DFT results

reaction Ru(C2H5)Cp(CO)2* + O* → Ru(C2H4)Cp(CO)2* + OH* on Ru(0001)
functional: rev-vdW-DF2
remark: this method puts whole depositions too far uphill
reaction energy at infinite separation of the adsorbed species: -0.80 eV

Al(CH₃)(ads) → Al(ads) + CH₃(ads) on Mo(321)
functional: optB88-vdW//rev-vdW-DF2
remark: this method puts whole depositions too far uphill
reaction energy at infinite separation of the adsorbed species: -0.46 eV